Si4O5N2 with an amorphous structure, reaction Si-O + H2 → Si-H + H-O of one molecule with one Si-O bond, a single typical 1.63 Å bond between the attacked Si (bound to 2 O, 2 N) and the leaving O (bound to 2 Si, bond angle 152°) / transition-state theory on r²SCAN+rVV10 (remark: not checked against measurements; a learned potential made the glass; may be several orders of magnitude too high; the highest of 2 saddles; no tunnelling or back reaction) / log10 of the rate constant in s⁻¹ (once the molecule is beside the bond, 25 °C): -40.4 / log10 of the rate per bond in s⁻¹ (in equilibrium with the gas at 1 bar, 25 °C): -41.4
outward migration of B at the tetragonal MoSi2(110) surface with mixed Mo/Si termination, from the preferred subsurface site in the top 2.15 Å to the preferred adsorption site, at 1.9 B atoms per nm² / rev-vdW-DF2 + harmonic transition-state theory (remark: not checked against measurements; metastable, as a structure with a displaced host atom lies lower; the highest saddle may be that of a move along the surface; the saddle leads to a state with a displaced host atom) / log10 of the rate constant in s⁻¹ (200 °C): 10.8 / log10 of the rate constant in s⁻¹ (300 °C): 11.2 / log10 of the rate constant in s⁻¹ (400 °C): 11.5